Computed values

Formula  System  Functional  Remark  Result
amorphous InGaZnO4 of low density (5.53 g/cm³)  Zn atom (bonded to 4 O; 3.83 Å from the defect) at interstitial H (charge -1; as H on metal; nearest metals Ga at 1.7 Å, Ga at 2.0 Å, Zn at 2.9 Å, Ga at 2.9 Å and Ga at 3.4 Å)  r2SCAN meta-GGA  such values missed their lab check; a learned potential made the glass; usually not the lowest form at this charge; includes a lasting rearrangement of the glass  QCC C_Q for Zn-67 -19.4 MHz; electric field gradient asymmetry parameter 0.20
α-cristobalite SiO2(101) with a single-silanol density of 4.9 nm⁻²  band of the symmetric C-H stretch of CH3 bonded to C (6 modes per cell) at the reacting site after the step O-H* + Mo(NtBu)2(NMe2)2 → O-Mo(NtBu)2(NMe2)* + HNMe2, lateral cell size 1.6 nm²  rev-vdW-DF2  such values missed their lab check in r2SCAN+rVV10; the product may have lower forms  harmonic band position averaged over modes with intensities as weights 2941 1/cm